First-principles data

Formula, Space group, Case, Theory, Mean nearest-neighbor separation [angstrom], Separation of the film's two opposite outermost atomic planes [angstrom], Minimum interatomic distance [angstrom]
SrScAgTe₃ (strontium scandium silver telluride), "P2₁/m, no. 11", "(001)-oriented surface, 9.5 Å thick", HSE, 2.918, 7.278, 2.786
pyrite-type O₂Pb (001), -, 10.8 Å thick, r²SCAN, 2.115, 9.986, 2.040
NaAgIn₂Te₄ (sodium silver indium telluride), "I-42m, no. 121", "(100)-oriented surface, 16.0 Å thick", HSE, 2.795, 16.49, 2.620
CoS2Cl2, C2/m, "(001) surface, 7.0 Å film", r²SCAN, 2.104, 6.040, 1.914